nitrogen substituting for oxygen in amorphous indium zinc oxide with In:Zn = 5:1, Fermi level at the conduction band minimum, against ½N2 and ½O2; DD-PBE0 (remark: a learned potential made the glass; not checked against measurements, and a related check on crystals missed; a single hole may be bound too weakly); formation energy standard deviation among defect sites, charge 0 0.24 eV
wurtzite GaN, Rh_Ga defect, charge +2; HSE06 (partly with r2SCAN force constants) + T-matrix (remark: not checked against measurements; the defect's scattering is probably a little low; a weak resonance can come from the cell's size; from a small supercell, whose images affect the defect strongly); resonance frequency for phonon scattering 3.6 THz
Ti2CS (P6_3/mmc), r2SCAN structure; LAK; ballistic conductance per unit area across the (0001) plane 0.211 ×10¹⁵ S/m²; ballistic conductance per unit area across the (10-10) plane 0.277 ×10¹⁵ S/m²; ballistic conductance per unit area across the (11-20) plane 0.280 ×10¹⁵ S/m²; ballistic conductance per unit area across the (10-11) plane 0.276 ×10¹⁵ S/m²
uncovered (110) face of molybdenum, C atom (bonded to 2 H and 2 C; one of 2 alike) of intact adsorbed BuOH, coverage 0.89 per nm²; RPBE ΔSCF on r2SCAN+rVV10 geometries (remark: its lab check passed, but had no case like this); binding energy E_b of the carbon 1s level with respect to the Fermi energy after calibration to one experimental line 285.16 eV
La2Te5 (Cmcm), r2SCAN structure, axes a < c < b; DFT (r2SCAN) (remark: without dispersion, so weakly bound layers or chains may lie too far apart); ballistic conductance per unit area across the (111) plane 0.343 ×10¹⁵ S/m²
N on O's site in amorphous InGaZnO4 of low density (5.53 g/cm³), at an O site originally bonded to Zn at 1.96 Å, In at 2.05 Å, In at 2.07 Å, Fermi level at the conduction band minimum, against ½N2 and ½O2; DFT (r2SCAN) (remark: a learned potential made the glass; not checked against measurements, and a related check on crystals missed; a single hole may be bound too weakly; one site in one model); defect formation energy, q = 0 4.37 eV
bixbyite In2O3 (Ia-3), vacancy of O next to a vacancy of O, in its lowest form at each charge; DFT (r2SCAN) (remark: the pair may not be bound; not checked against measurements); lowest principal elastic dipole moment at charge +4 and E_F = E_v (positive sign: defect expands the lattice) 7.8 eV; middle eigenvalue of the elastic dipole tensor, charge state +4, E_F at the valence band maximum (positive for lattice expansion) 11.8 eV; largest eigenvalue of the defect force-dipole tensor at charge +4, with the Fermi level at the valence band edge (positive when the defect expands the lattice) 14.8 eV
α-Al2O3 (R-3c), P_Al defect, charge -2, P relaxed off the site, no free-carrier scattering, 1e20 defects/cm³, averaged over directions; HSE06 (partly with r2SCAN force constants) + T-matrix and Boltzmann transport (remark: the same calculation in r2SCAN missed its lab check on dopants that give free carriers; the defect's scattering is probably a little low); κ_lat(200 K) 39.2 W/m-K; κ_lat(400 K) 19.2 W/m-K; κ_lat(600 K) 13.5 W/m-K
2H-MoS2, Zn_Mo defect; hybrid DFT (HSE06); nearest-neighbour distance d_NN of Zn (neighbour: S), charge 0 2.46 Å; off-center displacement of Zn (charge state 0) 0.06 Å; nearest-neighbour distance d_NN of Zn (neighbour: S), charge -1 2.47 Å; off-center displacement of Zn (charge state -1) 0.07 Å; nearest-neighbour distance d_NN of Zn (neighbour: S), charge -2 2.45 Å; off-center displacement of Zn (charge state -2) 0.06 Å
O interstitial in amorphous In-Ga-Zn-O (In:Ga:Zn = 1:3:6), charge -1, with O bonded to Ga at 1.89 Å, Ga at 1.95 Å, Zn at 1.95 Å, Zn at 2.37 Å; DFT (r2SCAN) (remark: a learned potential made the glass); atoms-in-molecules (AIM) charge on that oxygen atom -1.32 e
anatase-type TiO2, (101) film at +0.5% biaxial strain, space group C2/m, the ideal anatase cell's axes, single domain at 0 K and fixed strain; DFT-PBEsol (remark: the same calculation in r2SCAN+rVV10 missed its lab check); avg. static dielectric constant κ 53.7; static dielectric constant ε_s normal to the film plane 55.9; ε_s along a 60.9; b-axis static k value 70.4; ε_c(0) 30.0
reaction Ru(acac)* → Ru(CH3C(O)CC(CH3)O)* + H* on Al-terminated RuAl(100), acac: acetylacetonate; r2SCAN+rVV10//rev-vdW-DF2 (remark: the same calculation in rev-vdW-DF2 missed its lab check; the barrier may be too low, as DFT didn't follow the whole path); energy barrier for the surface reaction from the adsorbed initial state 1.39 eV